Crystal	Symmetry	System	Functional	Remark	Result
monoclinic hafnium dioxide	-	hydrogen–carbon complex (H<sub>i</sub>–C<sub>O</sub>), O site type: 4 × Hf at mean 2.20 Å, spin polarization 1 μB at q = 0 and 0 μB at q = -1, metastable minimum used for q = 0	HSE	one charge is never the lowest (negative U)	ε(−1/0) − E<sub>v</sub> 2.59 eV; E<sub>c</sub> − ε(−1/0) 3.13 eV
molybdenite (molybdenum(IV) sulfide)	P6<sub>3</sub>/mmc	iron at an interstitial site (Fe<sub>i</sub>)	DD-RSH-CAM	a lower state may be missing; less sure for a partly filled d or f shell; this method missed its lab check	ε(−1/+2) − E<sub>v</sub> 1.27 eV; E<sub>c</sub> − ε(−1/+2) 0.19 eV
3C-SiC	F-43m	Mn on Si's site, in its lowest form at each charge	r²SCAN	not checked against measurements	ε(−1/0) − E<sub>v</sub> 1.51 eV; d(E<sub>T</sub> − E<sub>V</sub>)/dp, 0/-1 level 11 meV/GPa; ∂(E<sub>CBM</sub> − ε(0/-1))/∂P -14 meV/GPa
β-silicon nitride	-	rhenium substituting for silicon (Re<sub>Si</sub>), spin magnetic moments of 1 and 0 μB in charge states -2 and -3, respectively	DD-r²SCAN	one charge is never the lowest (negative U)	ε(−3/−2) − E<sub>v</sub> 4.36 eV; E<sub>c</sub> − ε(−3/−2) 2.59 eV